Calculated properties

We ran GGA-PBEsol on an Y-for-Mg substitution in Mg2PN3 (space group Cmc2_1) (1 out of 16) (remark: doubtful: the moment doesn't fit the electron count, so bands are partly filled on this k-mesh) and found that its total magnetization of the cell is 0.889 μB and its max. atomic spin moment ms is 0.177 μB.
When a neutral Li monovacancy in LiKBr2 (space group Cmcm) (supercell of 32 atoms) is calculated with r²SCAN (remark: doubtful: the moment doesn't fit the electron count, so bands are partly filled on this k-mesh), the total magnetization of the cell is 0.840 μB and the max. atomic spin moment ms is 0.129 μB.
We ran r²SCAN on a neutral Se monovacancy in Cs2SeF2Cl4 (space group I4/mmm) (supercell of 36 atoms) and found that its total magnetization of the cell is 4 μB and its max. atomic spin moment ms is 0.640 μB.
When a P-for-Te substitution (site 1 of 2) in In2BaTe4 (space group Cccm) (1 out of 16) is calculated with r²SCAN, the total magnetization of the cell is 1 μB and the max. atomic spin moment ms is 0.514 μB.
When a neutral B monovacancy in GaCoB2O6 (space group R-3) (supercell of 40 atoms) is calculated with r2SCAN+rVV10, the total magnetization of the cell is 7 μB and the max. atomic spin moment ms is 2.972 μB.
When P substituting for O in MgCdZn2O4 (space group I-4) (1 in 16) is calculated with DFT-LDA (remark: doubtful), the total magnetization of the cell is 0.333 μB and the max. atomic spin moment ms is 0.182 μB.
We ran GGA-PBEsol on a Bi-for-Te substitution (next to 2 Sb and 1 Y) in YK2SbTe4 (space group P2/m) (1 out of 16) and found that its total magnetization of the cell is 1 μB and its max. atomic spin moment ms is 0.184 μB.
When a neutral Na-on-Sn antisite defect in SnCdNa2O4 (space group P2/m) (supercell of 32 atoms) is calculated with N12, the total magnetization of the cell is 3 μB and the max. atomic spin moment ms is 0.414 μB.
We ran r²SCAN on a Cr-for-Si substitution (site 2 of 2) in two-layer pseudowollastonite (CaSiO3) (space group C2/c) (1 out of 6) and found that its total magnetization of the cell is 2 μB.
When a neutral Mn monovacancy in AlCrMnO4 spinel (space group Imma) (supercell of 28 atoms) is calculated with GGA-PBEsol (remark: doubtful: the moment doesn't fit the electron count, so bands are partly filled on this k-mesh), the total magnetization of the cell is 4.351 μB and the max. atomic spin moment ms is 3.972 μB.
We ran r²SCAN on a Zr-for-La substitution in MnLa2BaS5 (space group I4/mcm) (1 out of 8) (remark: not the ground state) and found that its total magnetization of the cell is 19 μB and its max. atomic spin moment ms is 4.088 μB.
When an As-for-Se substitution (site 4 of 8) in Zn3HgCd4Se8 (space group P3m1) (1 out of 24) is calculated with r2SCAN+D3(BJ)-ATM (remark: doubtful), the total magnetization of the cell is 0.400 μB and the max. atomic spin moment ms is 0.108 μB.